According to ωB97M-V//PBE0-D3(BJ), the gas-phase reaction Cu(dmap)2 → Cu(dmap) + dmap (dmap: 1-dimethylamino-2-propoxide) (remark: not checked against measurements) has a reaction enthalpy at 298 K of 357.7 kJ/mol.
At the hybrid DFT (HSE06) level, H at an interstitial site (Hᵢ) in monoclinic HfO₂ (charge 0, spin 1/2, about C1 symmetry, nucleus: O with 4 Hf at 2.12 to 2.25 Å and 1 H at 2.20 Å, 2.2 Å from the atom with the most spin) (remark: this charge is never the stable one) shows a p-projected spin magnetization within the atom's PAW sphere of 0.037 electrons.
At the RPBE level, a single Ni adatom on Ru(0001) (unreacted with the surface) (remark: the same calculation in r2SCAN+rVV10 missed its lab check) shows an adatom binding energy Eb, free-atom reference (positive = bound) of 3.60 eV.
At the B2GP-PLYP-D3(BJ)//ωB97X-D3(BJ) level, the gas-phase dissociative electron attachment e⁻ + SiH2(OiPr) → SiH(OiPr) + H⁻ (remark: not checked against measurements) shows a thermochemical threshold at 0 K of 1.79 eV.
At the PBEsol ΔSCF on r²SCAN+rVV10 geometries level, a Mo atom (in ClMoO2; bonded to 2 O and Cl, and to 2 Ge of the surface) of the adsorbed product of the step MoO2Cl2 → MoO2Cl* + Cl* on clean Ge(100)-p(2×2) with buckled dimers (at a coverage of 0.78/nm²) (remark: its lab check passed, but had no case like this; its calibration, in a metal, may not carry over; the product may have lower forms; less sure, as electrons probably drifted into a level that the hole pulls down; less sure for a transition metal in a compound) shows a Mo 3d5/2 core ionization energy (relative to the vacuum level of the surface with no adsorbate, calibrated using one experimental peak) of 234.58 eV.
According to HSE06-D3(BJ) on r²SCAN+rVV10 geometries, a stack of α-In2Se3 (fourfold side down), α-In2Se3 (fourfold side up) and α-In2Se3 (fourfold side down) (bottom to top) in AbBcA CaBbC AbBcA stacking (stacking listed bottom to top, anions in uppercase) (remark: not checked against measurements) has an electrostatic potential step Δφ across the slab (vacuum above minus below) of -1398.7 mV and a vertical electric polarisation P_2D (upwards taken as positive) of -12.384 pC/m.
At the RPBE on r²SCAN+rVV10 geometries level, a WSi₂(110)/FE-ZrO₂(001) (Pca2_1)/WSi₂(110) junction at zero bias (short circuit) (8 cation planes thick, tetragonal WSi2 strained to fit the film, abrupt single-domain model, polarization counted from cubic fluorite) (remark: the same calculation in r2SCAN+rVV10 missed its lab check; the electrode is strained by up to 7.2%; includes any change in the interface's bonding) shows a change in the interfacial barrier EC − EF on ferroelectric switching (P away from minus toward the electrode) of -0.65 eV.
According to r²SCAN ΔSCF on r²SCAN+rVV10 geometries, a C atom (in C12H30HfN3; bonded to 2 H, N and C; one of 6 alike) of the adsorbed product of the step O-H* + Hf(NEt2)4 → O-Hf(NEt2)3* + HNEt2 on SiO₂(101) (α-cristobalite, single SiOH: 4.9 nm⁻²) (at a coverage of 0.61/nm²) (remark: not checked against measurements; the product may have lower forms) has a core-level C 1s binding-energy shift (relative to C bonded to 2 H, N and C in gaseous Hf(NEt2)4) of -0.09 eV, an initial-state part of the C 1s shift (relative to C bonded to 2 H, N and C in gaseous Hf(NEt2)4) of 0.47 eV and a final-state (screening) part of the C 1s shift (relative to C bonded to 2 H, N and C in gaseous Hf(NEt2)4) of -0.56 eV.